At the r2SCAN meta-GGA level, Cu8Zn3 (C2/m) shows a resistivity times mean free path along worst axis of 8.43 ×10⁻¹⁶ Ω m².